First-principles data

| crystal | symmetry | functional | reflectance (450 nm) [%] | reflectance (550 nm) [%] | reflectance (633 nm) [%] | reflectance (650 nm) [%] |
|---|---|---|---|---|---|---|
| intermetallic Ta2Nb5Al | I4/mmm, tetragonal | r²SCAN | 49 | 61 | 69 | 70 |
| zirconium copper germanide (Zr2CuGe2) | C2/m, monoclinic | r²SCAN | 46 | 50 | 50 | 49 |
| titanium gallium germanide (Ti4GaGe7) | I-4m2, tetragonal | r²SCAN | 54 | 55 | 54 | 55 |
| intermetallic LaScNi2Sn2 | P-3m1, trigonal | r²SCAN | 44 | 42 | 41 | 41 |
| Zr2PdPtCu2Al2 | P-4m2, tetragonal | r²SCAN | 41 | 42 | 48 | 50 |
| intermetallic CaMg2Pt2 | I4/mmm, tetragonal | r²SCAN | 53 | 51 | 46 | 47 |
| intermetallic Sc2Ni9Cu | P4/mmm, tetragonal | r²SCAN | 57 | 58 | 63 | 64 |
| intermetallic Ta2MoIr | Fm-3m, cubic | r²SCAN | 60 | 62 | 56 | 56 |
| TiRuRhSn | F-43m | r²SCAN | 56 | 50 | 50 | 50 |
| intermetallic Pt3Zn2Al | Cmmm, orthorhombic | r²SCAN | 44 | 51 | 59 | 60 |
| strontium silver aluminum germanide (Sr3AgAl3Ge2) | P-62m, hexagonal | r²SCAN | 54 | 60 | 59 | 58 |
| scandium hafnium arsenide (ScHf3As4) | I4/mmm, tetragonal | r²SCAN | 36 | 36 | 34 | 34 |
| intermetallic BaInAl | Pnma, orthorhombic | r²SCAN | 62 | 57 | 58 | 58 |
| intermetallic Sc2Ni3Ga | P6_3/mmc, hexagonal | r²SCAN | 58 | 58 | 65 | 64 |
| intermetallic ScNiRh | Imma, orthorhombic | r²SCAN | 63 | 66 | 64 | 64 |
| La2Pd6As3 | P-62m | r²SCAN | 49 | 54 | 53 | 53 |
| iron niobium nitride (FeNbN) | P4/nmm, tetragonal | r²SCAN | 49 | 48 | 49 | 50 |
| strontium nickel germanide (SrNi2Ge2) | I4/mmm, tetragonal | r²SCAN | 46 | 43 | 37 | 37 |
| intermetallic Sr2Ag2In3 | C2/m, monoclinic | r²SCAN | 58 | 63 | 66 | 66 |
| LaNi2AsP | P4/nmm, tetragonal | r²SCAN | 46 | 45 | 44 | 44 |
| MgCu2Al5 | Immm | r²SCAN | 80 | 75 | 74 | 75 |
| intermetallic Zr9Pt11 | I4/m, tetragonal | r²SCAN | 45 | 46 | 51 | 51 |
| cobalt silicide (Co5Si) | Cmmm, orthorhombic | r²SCAN | 50 | 51 | 57 | 57 |
| Ta2AuAl | Pmmm | r²SCAN | 52 | 50 | 54 | 54 |